* ZrP2O7 (zirconium pyrophosphate) (Pnnm), substitutional tantalum on the zirconium site: hybrid DFT (HSE06) (remark: further charges may be stable; The perfect crystal gains by a distortion that a defect or a carrier set off in another calculation, so it is probably unstable at 0 K, and these numbers are for the undistorted form) (0/1+) thermodynamic transition level above the valence band edge 4.55 eV, (0/1+) thermodynamic transition level below the conduction band edge 1.52 eV
* La4O8Si (Pnma), substitutional fluorine on the oxygen site, Wyckoff position 8d at (0.0, 0.51, 0.26): r2SCAN with HSE06 band edges (0/1+) thermodynamic transition level above the valence band edge 4.88 eV, (0/1+) thermodynamic transition level below the conduction band edge 0.82 eV, (1-/0) thermodynamic transition level above the valence band edge 5.22 eV, (1-/0) thermodynamic transition level below the conduction band edge 0.48 eV
* C40 chromium disilicide (P6222), substitutional arsenic on the silicon site: hybrid DFT (HSE06) (0/1+) thermodynamic transition level above the valence band edge 0.91 eV, (0/1+) thermodynamic transition level below the conduction band edge 0.47 eV
* CdPSbSn (Cc), substitutional aluminum on the tin site: hybrid DFT (HSE06) (1-/0) thermodynamic transition level above the valence band edge 0.02 eV, (1-/0) thermodynamic transition level below the conduction band edge 0.57 eV
* Os2Si3 (osmium sesquisilicide) (Pbcn), substitutional phosphorus on the silicon site, Wyckoff position 8d at (0.13, 0.4, 0.4): hybrid DFT (HSE06) (0/1+) thermodynamic transition level above the valence band edge 1.42 eV, (0/1+) thermodynamic transition level below the conduction band edge 0.00 eV
* double perovskite Ba2CaO6Te, tellurium vacancy: r2SCAN with HSE06 band edges (remark: further charges may be stable) (1-/0) thermodynamic transition level above the valence band edge 2.41 eV, (1-/0) thermodynamic transition level below the conduction band edge 2.81 eV, (2-/1-) thermodynamic transition level above the valence band edge 2.49 eV, (2-/1-) thermodynamic transition level below the conduction band edge 2.74 eV, (6-/5-) thermodynamic transition level above the valence band edge 3.75 eV, (6-/5-) thermodynamic transition level below the conduction band edge 1.47 eV
* strontium gold sulfide SrAu2S2 (I41/amd), substitutional chlorine on the sulfur site: hybrid DFT (HSE06) (1-/1+) thermodynamic transition level above the valence band edge 1.34 eV, (1-/1+) thermodynamic transition level below the conduction band edge 1.08 eV
* ZnSe (zinc selenide), selenium vacancy adjacent to a selenium vacancy: DFT (r2SCAN) (2+/4+) thermodynamic transition level above the valence band edge 0.10 eV, (0/2+) thermodynamic transition level above the valence band edge 1.03 eV